First-principles data

## SnCsFBr₂ (P-1, no. 2), Va_Cs (q = 0), supercell size: 30 atoms, reference: pure elements
r2SCAN+rVV10 results
remark: doubtful: it includes the strain energy of another functional's geometry
ΔEf: 4.67 eV

## Al₈RhIr₂ (Immm, no. 71)
DFT-PBEsol results
remark: without LO-TO splitting
maximum zone-center phonon frequency (no LO-TO splitting): 387 cm⁻¹

## Ga₂InBP₄ (Amm2, no. 38)
DFT-HSE06 results
volumetric mass density: 4.189 g cm⁻³
⟨dNN⟩: 2.197 Å
lattice parameter a: 3.771 Å
cell length b: 7.629 Å
c-axis lattice parameter: 10.72 Å
mean Ga–neighbor distance (4 nearest neighbors): 2.366 Å

## Zn₆GeO₈ (Fm-3m, no. 225)
MACE-MPA-0 (machine-learned potential) results
Poisson's ratio from the Hill-averaged bulk and shear moduli: 0.341
longitudinal sound speed in the polycrystalline material: 6.014 km/s
polycrystalline shear wave velocity: 2.954 km/s
θD from the mean sound velocity: 447.5 K